Simulation summary

the NbPt<sub>2</sub> (001) surface in Immm was studied in GGA-PBE, where its work function equals 5.20 eV.
The (100) facet of naquite (FeSi) was studied in r2SCAN meta-GGA, where its work function equals 4.39 eV.